Y2Al5GaN8 [P4/mmm], on the lattice of Y2Sc5GaN8
functional: PET-OMat-S (machine-learned potential)
lowest optical phonon at the zone centre (negative if imaginary): -262.2 cm⁻¹

cubic ordered CsI0.5Br0.5 [Fm-3m], +0.8% biaxial strain in the (001) plane
functional: SevenNet-0 (machine-learned potential)
lowest optical phonon at the zone centre (negative if imaginary): -30.55 cm⁻¹

trigonal ordered In0.5Al0.5As [P-3m1], on the lattice of GaAlAs2
functional: MACE-MPA-0 (machine-learned potential)
lowest optical phonon at the zone centre (negative if imaginary): 110.0 cm⁻¹

orthorhombic intermetallic Al2Mo [Fmmm]
functional: PET-OMAD-S (machine-learned potential)
lowest optical phonon at the zone centre (negative if imaginary): 94.73 cm⁻¹